Simulation summary

Task: estimate the DFT (r2SCAN) result for the interstitial-substitutional N-S pair, with S replacing Al and displaced from the ideal lattice site, in Al [Fm-3m, cubic] (108-site supercell) (remark: not checked against measurements; may include binding to the vacancy beside S; only an order of magnitude, with no vibrational entropy).
Answer: log10 of the equilibrium pairing constant (the pairs' concentration over the product of the lone atoms', all per host atom, in dilute solution at 100 °C) 6.6 and log10 of the equilibrium pairing constant (the pairs' concentration over the product of the lone atoms', all per host atom, in dilute solution at 400 °C) 3.7

Q: What does DFT (r2SCAN) give for the Zn-O pair (Zn on Cu's site and interstitial O) in Cu [Fm-3m] (108-site supercell) (remark: not checked against measurements; only an order of magnitude, with no vibrational entropy)?
A: The log10 of the equilibrium pairing constant (the pairs' concentration over the product of the lone atoms', all per host atom, in dilute solution at 100 °C) is 2.0 and the log10 of the equilibrium pairing constant (the pairs' concentration over the product of the lone atoms', all per host atom, in dilute solution at 400 °C) is 1.8.

Q: What does DFT (r2SCAN) give for the Al_Mo + O_i defect complex in Mo [Im-3m, cubic] (108-site supercell) (remark: not checked against measurements; the interaction reaches far, so further shells and periodic images may matter; only an order of magnitude, with no vibrational entropy)?
A: The log10 of the equilibrium pairing constant (the pairs' concentration over the product of the lone atoms', all per host atom, in dilute solution at 100 °C) is 15.0 and the log10 of the equilibrium pairing constant (the pairs' concentration over the product of the lone atoms', all per host atom, in dilute solution at 400 °C) is 8.5.